Calculated properties

| compound | space group | case | method | remark | result |
|---|---|---|---|---|---|
| Pb5Se2Te3 | Immm, no. 71 | - | HISS | - | calculated smallest direct gap 1.042 eV |
| Sr5O4 | I4/m, no. 87 | - | LDA | doubtful: it includes the strain energy of another functional's geometry | formation energy -2.68 eV per atom |
| Hf2TiCr2N5 | R-3m, no. 166 | neutral hafnium antisite on the titanium site (Hf_Ti), 40 atoms/cell | r2SCAN+rVV10 | - | density of states within about 0.4 eV of the Fermi level 0.273 states/eV per atom; spin polarisation near the Fermi level -4.15 %; net spin moment of the cell 21.82 μB; largest spin moment on one atom 2.471 μB |
| RbBr2Cl | P-1, no. 2 | selenium-for-bromine substitution (Se_Br) (4-fold site), substituted fraction x = 1/12 | LC-ωPBE | doubtful | calculated widest gap near the Fermi level 7.335 eV |
| Al3FeTi3Si2 | P31m, no. 157 | - | LDA | - | density of states within about 0.4 eV of the Fermi level 0.754 states/eV per atom |
| Sn2In2Sr3 | Immm, no. 71 | - | HSE06 | doubtful: it includes the strain energy of another functional's geometry | formation energy -0.61 eV per atom |
| Hf3O | P6322, no. 182 | nitrogen-for-oxygen substitution (N_O), substituted fraction x = 1/6 | SG4 | - | density of states within about 0.4 eV of the Fermi level 0.573 states/eV per atom |
| GaFeCsF6 | P312, no. 149 | (11-20) surface, 5.4 Å thick film | PBEsol+DMFT | - | calculated band gap 4.41 eV |